Computed values

Crystal, Space group, Functional, Remark, Computed band gap (including any spin-orbit correction) minus the self-trapped hole level depth [eV]
Ba4Nb2O9, "P321, No. 150", "derived from HSE06, and from the study of self-trapping (r²SCAN, with the carrier's self-interaction removed), with any spin-orbit correction", -, 2.94
Ba2Hf3O8, "C2/m, No. 12", "derived from HSE06, and from the study of self-trapping (r²SCAN, with the carrier's self-interaction removed), with any spin-orbit correction", -, 3.50
Mg3Al9O15N, "Pm, No. 6", "derived from HSE06, and from the study of self-trapping (r²SCAN, with the carrier's self-interaction removed), with any spin-orbit correction", -, 3.40
Ba3Dy2O6, "I4/mmm, No. 139", "derived from HSE06, and from the study of self-trapping (r²SCAN, with the carrier's self-interaction removed), with any spin-orbit correction", 4f levels left out, 2.69
Si2(CN2)N2, "Aea2, No. 41", "derived from HSE06, and from the study of self-trapping (r²SCAN, with the carrier's self-interaction removed), with any spin-orbit correction", -, 4.97
silicon pyrophosphate (SiP2O7), "P6_3/m, No. 176", "derived from HSE06, and from the study of self-trapping (r²SCAN+rVV10, with the carrier's self-interaction removed), with any spin-orbit correction", -, 5.94
defect chalcopyrite cadmium thiogallate, "I-4, No. 82", "derived from HSE06, and from the study of self-trapping (r²SCAN, with the carrier's self-interaction removed), with any spin-orbit correction", -, 2.27
Li2MgZrO4, "I-4m2, No. 119", "derived from HSE06, and from the study of self-trapping (r²SCAN+rVV10, with the carrier's self-interaction removed), with any spin-orbit correction", -, 2.53
orthorhombic magnesium silicon nitride, "Pna2_1, No. 33", "derived from HSE06, and from the study of self-trapping (r²SCAN, with the carrier's self-interaction removed), with any spin-orbit correction", -, 4.81
wolframite-type magnesium tungstate, "P2/c, No. 13", "derived from HSE06, and from the study of self-trapping (r²SCAN, with the carrier's self-interaction removed), with any spin-orbit correction", -, 3.04
AlTaO4, C2/m, "derived from HSE06, and from the study of self-trapping (r²SCAN, with the carrier's self-interaction removed), with any spin-orbit correction", -, 3.68
alpha-Zn2V2O7, C2/c, "derived from HSE06, and from the study of self-trapping (r²SCAN+rVV10, with the carrier's self-interaction removed), with any spin-orbit correction", -, 3.41